DFT results

formula, case, functional, remark, N_s↑ − N_s↓ in the atom's PAW sphere [electrons], p component of the local spin magnetization in the PAW sphere [electrons]
non-crystalline InGaZnO4, "O atom (neighbours Ga at 1.82 Å (which has 3 O), Ga at 1.96 Å (5 O), In at 2.14 Å (6 O); 3.2 Å from the defect) at an O vacancy (charge +1; the missing O was bonded to 2 In and 1 Ga; nearest metals Ga at 1.9 Å, In at 2.1 Å, In at 3.0 Å, Ga at 3.7 Å and Ga at 3.7 Å)", HSE06 on r2SCAN geometries, a learned potential made the glass; it may ionize in a larger cell; this form is never the stable one in HSE06, 0.005, 0.033